{"compound": "Ca3NSb", "space_group": "P63/mmc", "system": "antimony-site tellurium (Te(Sb)), substituted fraction x = 1/6", "method": "MACE-MPA-0 (machine-learned potential)", "substitution energy [eV]": -0.67}
{"compound": "orthorhombic ruthenium diboride", "system": "ruthenium-site vanadium, substituted fraction x = 1/8", "method": "r2SCAN+D3(BJ)", "substitution energy [eV]": -1.01}
{"compound": "Mn3SnGe2", "space_group": "P6/mmm", "system": "Si substituting for Ge, 1 in 12", "method": "GGA-PBEsol", "substitution energy [eV]": -0.26}
{"compound": "L12-ordered Au3Cu", "system": "copper-site sodium (Na(Cu)), substituted fraction x = 1/8", "method": "PET-OMAD-S (machine-learned potential)", "substitution energy [eV]": -0.38}
{"compound": "Y6FeIn2", "space_group": "P-62m", "system": "Ga substituting for In, 1 in 6", "method": "LDA", "remark": "doubtful: it includes the strain energy of another functional's geometry", "substitution energy [eV]": -0.05}
{"compound": "In3AlAsSb3", "space_group": "P3m1", "system": "aluminum-site cadmium (Cd(Al)), substituted fraction x = 1/4", "method": "GGA-PBEsol", "substitution energy [eV]": 0.17}
{"compound": "YGaAl2", "space_group": "P4/mmm", "system": "aluminum-site tin (Sn(Al)), substituted fraction x = 1/16", "method": "MACE-MPA-0 (machine-learned potential)", "substitution energy [eV]": 0.07}
{"compound": "Sr3V2O8", "space_group": "R-3m", "system": "Nb substituting for V, 1 in 4", "method": "HSE", "remark": "doubtful: it includes the strain energy of another functional's geometry", "substitution energy [eV]": 0.12}
{"compound": "BaIr", "space_group": "P63/mmc", "system": "iridium-site platinum (Pt(Ir)) (site 1 of 2), substituted fraction x = 1/16", "method": "r2SCAN+SOC", "remark": "doubtful: it includes the strain energy of another functional's geometry", "substitution energy [eV]": -1.03}
{"compound": "Y6PtIn2", "space_group": "P-62m", "system": "yttrium-site tantalum (Ta(Y)) (14-fold site), substituted fraction x = 1/18", "method": "PET-OMAD-S (machine-learned potential)", "substitution energy [eV]": 1.35}
{"compound": "Li2MnBr4", "space_group": "Cmmm", "system": "lithium-site cadmium (Cd(Li)), substituted fraction x = 1/8", "method": "GGA-PBEsol", "remark": "doubtful", "substitution energy [eV]": 3.10}
{"compound": "VCuAl", "space_group": "P4/nmm", "system": "vanadium-site zirconium (Zr(V)), substituted fraction x = 1/8", "method": "r²SCAN", "substitution energy [eV]": 1.21}
{"compound": "Ba2CuPoO6", "space_group": "Fm-3m", "system": "polonium-site tellurium (Te(Po)), substituted fraction x = 1/4", "method": "r²SCAN", "substitution energy [eV]": -1.95}
{"compound": "aluminate sodalite Sr4Al6O12S", "system": "aluminum-site germanium (Ge(Al)), substituted fraction x = 1/12", "method": "r²SCAN", "substitution energy [eV]": 6.02}
{"compound": "Cu2InAlS2Se2", "space_group": "P1", "system": "Ti substituting for In, 1 in 4", "method": "vdW-DF-C09", "remark": "doubtful: it includes the strain energy of another functional's geometry", "substitution energy [eV]": -0.85}
{"compound": "Mn3Rh2Se8", "space_group": "C2/m", "system": "manganese-site molybdenum (Mo(Mn)) (site 1 of 2), substituted fraction x = 1/6", "method": "LDA", "remark": "not the ground state; doubtful: it includes the strain energy of another functional's geometry", "substitution energy [eV]": 0.97}